Calculated properties

MACE-MPA-0 (machine-learned potential) predicts that HgCd₄STe₄ in R3m (biaxially strained by +1.6% in the (0001) plane, cell otherwise fixed) has a min. optical phonon freq. at Γ (imag. as negative) of 19.43 cm⁻¹.
rVV10 gives Pb₂SnBr₆ in R3̄m (under an applied pressure of 1 GPa) a min. optical phonon freq. at Γ (imag. as negative) of 20.45 cm⁻¹.
PBEsol predicts that Cd₆SnO₈ in Fm3̄m has a min. optical phonon freq. at Γ (imag. as negative) of 59.74 cm⁻¹.
PBEsol predicts that FeSi2 in P42/mnm has a min. optical phonon freq. at Γ (imag. as negative) of 137.9 cm⁻¹.
r²SCAN predicts that Cd₂OS in Cm has a min. optical phonon freq. at Γ (imag. as negative) of 36.08 cm⁻¹.
rVV10 gives Sr₃Bi₂Se₆ in R3̄m (uniaxial ε_[11̄00] = -1.5%, ε⊥ = 0) a min. optical phonon freq. at Γ (imag. as negative) of 24.44 cm⁻¹.
HISS predicts that PtNi₂Ga in P4/mmm (remark: doubtful: it relaxed to a cell whose proportions differ from the given one's by over 8%) has a min. optical phonon freq. at Γ (imag. as negative) of 111.7 cm⁻¹.
PBEsol gives MgCdZn₃S₅ in R3m ((0001) biaxial strain, ε = +2%) a min. optical phonon freq. at Γ (imag. as negative) of 35.11 cm⁻¹, a relative permittivity εr (electronic contribution, averaged over directions) of 5.725, a mean long-wavelength refractive index of 2.393 and a birefringence Δn (ne − no) of -0.048.
rev-vdW-DF2 predicts that N in P6₃/mmc has a min. optical phonon freq. at Γ (imag. as negative) of -51.75 cm⁻¹.
MACE-MPA-0 (machine-learned potential) predicts that YZrIn in I4mm has a min. optical phonon freq. at Γ (imag. as negative) of 93.34 cm⁻¹.
HSEsol gives Si₂SnGe in Cc (uniaxially strained by -2% along [001]) a min. optical phonon freq. at Γ (imag. as negative) of 77.13 cm⁻¹.
r²SCAN gives HfMnPt₂ in I4/mmm a min. optical phonon freq. at Γ (imag. as negative) of 94.74 cm⁻¹.